First-principles data

In experiments on unstrained Al2S3 (α, P61), the band gap is 4.1 eV (300 K). Within GLLB-SC, Al2S3 (Pbcn) (cell parameters taken from Ga2S3) is found to have a calculated minimum direct band gap of 4.698 eV.
Within LC-ωPBE, Ag2Pb2S3 (C2/m) (cell parameters taken from Na2Pb2S3) is found to have a calculated band gap E_g of 5.85 eV.
Within PBEsol, LaYAgZn (F-43m) (remark: without LO-TO splitting) is found to have a highest Γ-point phonon frequency of 128 cm⁻¹.
Ta2CO (P3m1) was studied in PBEsol, where its lowest q = 0 optical phonon frequency ν_opt (minus sign if imaginary) equals 99.52 cm⁻¹.
SrMg2InGe (I4mm) was studied in SCAN, where its atomic volume equals 25.2 Å³ per atom.
KLuIn2Br6 (R3) was studied in r²SCAN (remark: doubtful), where its direction-averaged hole mass m_h (harmonic mean) equals 3.645 m_0.
Within PET-OMat-S (machine-learned potential), CoPt (R-3m) (remark: without LO-TO splitting) is found to have a highest Γ-point phonon frequency of 271 cm⁻¹.
HfZrGe2O8 (I-4) was studied in PET-OMAD-S (machine-learned potential), where its speed of sound (shear waves, polycrystal) equals 3.552 km/s and its θ_D from the mean sound velocity equals 544.1 K.
Zn2SeTe (P3m1) was studied in SG4, where its direction-averaged hole mass m_h (harmonic mean) equals 0.230 m_0, its isotropic shear modulus μ (Hill approximation) equals 24.03 GPa, its polycrystalline Young's modulus (Hill) equals 63.07 GPa, its elastic constant C11 equals 89.48 GPa and its elastic constant C12 equals 41.93 GPa.
Ga2TeS4 (C2/m) was studied in r2SCAN+D3(BJ) (remark: doubtful: the cell and its end members may not have kept one structure), where its mixing energy relative to Ga2Te5 and Ga2S5 in the C2/m structure equals -141.8 meV atom⁻¹.
LiCo2GaSe4 (I-42m) was studied in WC, where its average electron effective mass equals 1.31 m_0.
Mg6Rh2Pd (P-3m1) was studied in PBEsol, where its calculated band gap E_g equals 0.00 eV.
Within SevenNet-l3i5 (machine-learned potential), Y2TeS (R-3m) (remark: without LO-TO splitting) is found to have a highest Γ-point phonon frequency of 277 cm⁻¹.
Within PBEsol, PbFeO3 (Pm-3m) (remark: without LO-TO splitting) is found to have a highest Γ-point phonon frequency of 475 cm⁻¹.
Within PBEsol, YOsGe3 (I4mm) (remark: without LO-TO splitting) is found to have a highest Γ-point phonon frequency of 293 cm⁻¹.
Within r²SCAN, LaSc2In3 (P4/mmm) is found to have a formation energy from the elements of -0.57 eV per atom.
Zr3Sn2S5Se5 (P3m1) was studied in SOGGA (remark: doubtful: it includes the strain energy of another functional's geometry), where its formation energy from the elements equals -1.01 eV per atom.
MnFe3 (P63/mmc) was studied in LDA, where its calculated band gap E_g equals 0.00 eV.
Within HISS, Ba4MgIn (P4/mmm) is found to have a lowest q = 0 optical phonon frequency ν_opt (minus sign if imaginary) of 25.36 cm⁻¹.
Within optB88-vdW, HfSnGe2O8 (Imm2) (remark: doubtful: it includes the strain energy of another functional's geometry) is found to have a formation energy from the elements of -2.29 eV per atom.
Within HSE06, Cu2Ga2Se3S (C2) is found to have an average nearest-neighbor distance around Se (CN = 4) of 2.433 angstrom and an average nearest-neighbor distance around S (CN = 4) of 2.312 angstrom.
Cd3Sc3As3SeS2 (Cm) was studied in BEEF-vdW, where its formation energy from the elements equals -0.83 eV per atom.
Pd2AlGa (P4/mmm) was studied in MACE-MPA-0 (machine-learned potential), where its maximum zone-centre phonon frequency ω_max of the modelled cell equals 258.7 cm⁻¹ and its mixing energy relative to PdAl and PdGa in the Pm-3m structure equals 3.791 meV atom⁻¹.
V2RhGa (P4/mmm) was studied in r2SCAN+SOC, where its atomic volume equals 13.5 Å³ per atom.